DFT-HSE06 gives tetragonal Zn$_6$PdCa (space group P4/mmm) a ΔH$_f$ of -0.22 eV per atom.